Crystal  Symmetry  Case  Functional  Result
Hf-Cu compound HfCu₂  P6/mmm, #191  biaxial ε∥ = +0.75%, (0001) plane  HSE06 hybrid DFT  density of states within about 0.2 eV of the Fermi energy 0.373 states/eV per atom; mean Fermi speed 5.606 10⁵ m/s; mean in-plane normal stress in the tension-positive convention 2.141 GPa
Ta-Ti-Mo compound TaTiMo₁₀  C2/m, #12  -  DFT (PBEsol)  K0 260 GPa
CsRbTeF₆  P3, #143  biaxial ε∥ = +0.5%, (0001) plane  DD-RSH-CAM  computed bandgap energy 9.1 eV
K₂HSeI  P2₁/m, #11  -  DFT-LDA  harmonic mean of the directional hole effective masses 1.117 m_0
In₅B₂AsSb₆  R3m, #160  -  r2SCAN meta-GGA  cell volume per atom 29 Å³/atom
Hf-W-Ru compound Hf₂WRu  P4/mmm, #123  -  WC  density of states within about 0.2 eV of the Fermi energy 0.780 states/eV per atom; mean Fermi speed 5.365 10⁵ m/s
beryllium sulfide (BeS)  P3̄m1, #164  -  HSE06+D3(BJ)  computed minimum direct band gap 5.782 eV
La₂CuSi₃ (lanthanum copper silicide)  P6̄m2, #187  -  optB88-vdW  formation energy per atom -0.6 eV/atom